## hafnium zirconium oxide HfZrO4 (Cmmm, #65), (1 0 0)-oriented surface, outermost layer O, subsurface HfZrO2, from the bulk band edges
DFT-r2SCAN results
valence band maximum below the vacuum level: 7.7 eV

## thallium sulfide Tl4S3 (P21/c, #14), (0 1 0)-oriented surface, outermost layer a half layer of Tl, subsurface S, from the bulk band edges
DFT-HSE06 results
valence band maximum below the vacuum level: 4.7 eV

## cobalt indium titanium sulfide CoInTiS3 (P21/m, #11), (1 0 -1)-oriented surface, outermost layer In, subsurface S, from the bulk band edges
DFT-HSE06 results
valence band maximum below the vacuum level: 4.9 eV

## lanthanum manganese aluminum sulfide La3MnAlS7 (P63, #173), (10-10)-oriented surface, outermost layer S, subsurface S and La, from the bulk band edges
DFT-HSE06 results
valence band maximum below the vacuum level: 6.3 eV